Computed values

InGaSeTe, sheet / r2SCAN+D3(BJ) (remark: doubtful) / E_vac − E_CBM: 4.25 eV
rhombohedral CrBr3, atomically thin sheet, 2 layers thick / vdW-DF2 / ionization potential (IP): 6.59 eV
SnGe2SeTe2 [#156], substitutional Sb on the Te site (3-fold site), 1/8 substitution / PBEsol (remark: doubtful: it includes the strain energy of another functional's geometry) / substitution energy E_sub: 0.59 eV
Sn2Ge2Te5Se3, sheet / PBEsol / formation energy from the elements: -0.03 eV/atom